Computed values

## complex of chlorine with a Ge dangling bond (back-bonded to 2 Ge + 1 O) in the near-interface region of HfO2 on Ge(001), depth 0.3 Å in the Ge, lower (001) face against HfO2, interface 2
HSE results
remark: one site in one model; the site was built around H, so may be tight; a lower structure may be missing; not checked against measurements
passivation reaction energy (negative if exothermic) exchanging atoms with Cl2 molecules (Fermi level at mid-gap of Ge): -0.59 eV
passivation reaction energy (negative if exothermic) from HCl, releasing 1/2 H2 (Fermi level at mid-gap of Ge): 0.39 eV

## amorphous In-Ga-Zn oxide (In:Ga:Zn = 5:1:3), In atom (bonded to 6 O at 2.08 to 2.41 Å), defect-free, quenched sample 1
LAK on r2SCAN geometries results
remark: such values missed their lab check, which had only other elements; a learned potential made the glass
quadrupole coupling C_Q of ¹¹⁵In: 269 MHz

## oxygen vacancy in 1:1:2 amorphous In-Ga-Zn oxide (In:Ga:Zn cation ratio), number of atoms: 162, sample index: 1
HSE results
remark: a learned potential made the glass; not checked against measurements; corrected for the glass's own relaxation
long-range migration barrier from the deepest site (charge +2): 1.36 eV

## the gas-phase ion-pair formation e⁻ + Ga(allyl) → Ga⁺ + allyl⁻ + e⁻
B2GP-PLYP-D3(BJ)//ωB97X-D3(BJ) results
remark: not checked against measurements
thermochemical threshold energy at 0 K: 7.80 eV

## Zr5ZnSb3 [P63/mcm, hexagonal], r²SCAN geometry
PBEsol + Boltzmann transport with a constant mean free path results
remark: the same calculation in r2SCAN missed its lab check
apparent carrier density from the size of the mean Hall coefficient at 295 K: 2.62 ×10²² cm⁻³
Hall mobility at 295 K per nm of mean free path: 0.906 cm²/(V s)

## SiH3Cl(ads) → SiH3(ads) + Cl(ads) on tetragonal MoSi2(112) (Si termination, Si precoverage 16.9 nm⁻²), cell cross-section 1.24 nm^2
optB88-vdW//rev-vdW-DF2 results
remark: not checked against measurements; the surface itself rearranges; the layer rearranges into a lower form than its reference; the layer has a lower arrangement that the search missed
reaction energy (each species adsorbed separately): -1.35 eV

## Mo(NH)Cl2 adsorbed on Mo/N-terminated β-Mo2N(001)
RPBE//rev-vdW-DF2 results
remark: the same calculation in rev-vdW-DF2 missed its lab check
formation energy (against Mo(s), HCl(g), NH3(g) and H2(g)): -1.96 eV

## an SnS-type monolayer of GeS, at -2% biaxial strain, relaxed from a polar start
HSE06 on r2SCAN+rVV10 geometries results
remark: not checked against measurements
in-plane 2D polarization: 557 pC/m
effective charge of a metal atom over its polar displacement: 4.3 e

## electron-impact fragmentation of BFI2 gas into the cation BI2⁺ and the atomic anion F⁻
B2GP-PLYP-D3(BJ)//ωB97X-D3(BJ) results
remark: not checked against measurements
thermochemical threshold energy at 0 K: 10.19 eV

## amorphous HfO2 with 6.7×10¹⁴ OH/cm², reaction O-H* + Hf(OtBu)4 → O-Hf(OtBu)3* + tBuOH (Hf(OtBu)4 = tetrakis(tert-butoxo)hafnium) at a full inhibitor layer of butylphosphonic acid (bound by BuPO3H2 + OH* → PC4H10O3* + H2O; 3.3 per nm²), simulation cell cross-section 1.19 nm²
optB88-vdW//r2SCAN+rVV10 results
remark: not checked against measurements; from a constrained structure, not a true saddle; one patch of a glass that a learned potential made; other bonds change too
transition-state energy (relative to the separated reactants): 5.73 eV
shift of the transition-state energy by the inhibitor (inhibited less uninhibited surface, each at its best site): 7.78 eV

## the gas-phase dissociative ionization e⁻ + Al(SH) → Al + SH⁺ + 2 e⁻
B2GP-PLYP-D3(BJ)//ωB97X-D3(BJ) results
remark: not checked against measurements
thermochemical threshold energy at 0 K: 14.15 eV

## reaction cyclo[C(CH2CH3)CH2CH2CHCH]* → EtCpH* + H* on Ir(111), EtCpH: 1-ethylcyclopentadiene
optB88-vdW//rev-vdW-DF2 results
remark: not checked against measurements
reaction energy (each species adsorbed separately): -0.50 eV

## lithium aluminide (LiAl) [Fd-3m, cubic], Li_i defect
RPBE + defect scattering theory results
remark: not checked against measurements; may not be converged with the cell's size; a host atom left its site as it relaxed; another form has nearly the same energy
residual resistivity in the dilute limit: 23.2 μΩ cm per at.%

## BaCu2P4 [Fddd, orthorhombic], structure optimized with r2SCAN, axes chosen so that c > b > a
HSE results
remark: its Fermi surface is small, so slight doping could change this greatly
ballistic conductance per area (across the (111) plane): 0.0245 ×10¹⁵ S/m²

## a-In-Ga-O (cation ratio In:Ga = 3:1), In atom (bonded to 5 O at 2.06 to 2.22 Å), quenched sample no. 3, free of defects
r2SCAN with semicore states results
remark: such values missed their lab check, which had only other elements; a learned potential made the glass
quadrupole coupling C_Q of ¹¹⁵In: 198 MHz

## gas-phase dissociation ZrEtCl → ZrCl + C2H5
B2GP-PLYP-D3(BJ)//ωB97X-D3(BJ) results
remark: not checked against measurements; a ground state's spin is unsure
bond dissociation energy at 0 K: 3.01 eV

## the reaction Rh(Me-amd)(CO)2* + O* → Rh(CH3NC(CH3)NCH2)(CO)2* + OH* on Rh(111), Me-amd: N,N'-dimethylacetamidinate
harmonic transition-state theory on optB88-vdW//rev-vdW-DF2 results
remark: the same calculation in rev-vdW-DF2 missed its lab check on barriers; a bond is so stretched that an adsorbate may be little more than its pieces; a ligand is bound by another atom than usual
log10 of the backward rate constant in s⁻¹ (300 °C, per site at unit coverages): 3.4

## iPrOH adsorbed on fluorinated α-Al2O3(0001), with 15.3 bridging F per nm², coverage 0.73 per nm², intact
ωB97M-V//r2SCAN+rVV10 results
remark: not checked against measurements
adsorption energy (negative if bound): -0.36 eV

## polar orthorhombic (Pca21) Hf0.5Zr0.5O2 with Ce on 6.25% of the cation sites, (111) film at +2% biaxial strain, one quasi-random Hf15Zr15Ce2O64 cell, lowest unconstrained path found for polarization reversal in 32 formula units
HSE06 on r2SCAN+rVV10 geometries results
remark: not checked against measurements; the saddle is unconfirmed
switching barrier: 34.1 meV per formula unit

## the gas-phase dissociation SiFClI → SiFCl + I
CCSD(T)//ωB97X-D3(BJ) results
remark: not checked against measurements
bond dissociation energy at 0 K: 1.20 eV

## gas-phase DEA reaction InF(OH)2 + e⁻ → In(OH)2⁻ + F
CCSD(T)//ωB97X-D3(BJ) results
remark: not checked against measurements
thermochemical threshold energy at 0 K: 2.19 eV

## polar orthorhombic (Pca21) ZrO2 with Y on 12.5% of the cation sites and compensating vacancies on 3.12% of the O sites, stress-free, one quasi-random Zr28Y4O62 cell
r²SCAN results
remark: a more distorted form of the stress-free polar phase is lower
mean static permittivity (at fixed strain): 26.1
mean optical permittivity: 4.83
static permittivity along the long axis a (at fixed strain): 21.1
static permittivity along b (at fixed strain): 26.1
static permittivity along the polar axis c (at fixed strain): 31.1

## gaseous NCl3, name: nitrogen trichloride
ωB97M-V//ωB97X-D3(BJ) results
Cl 3p share of the orbital emptied by vertical ionization: 57 %
N 2p share of the orbital emptied by vertical ionization: 34 %
N 2s share of the orbital emptied by vertical ionization: 8 %
root-mean-square radius of the orbital emptied by vertical ionization: 1.7 Å

## PO* on Si-terminated TaSi2(10-12)
rev-vdW-DF2 results
remark: some starts fell apart, so it may be short-lived
net Bader charge on the adsorbate: -1.53 e
work function change on adsorption (one adsorbate per 1.53 nm²): 0.01 eV
highest harmonic wavenumber of the adsorbate: 491 cm-1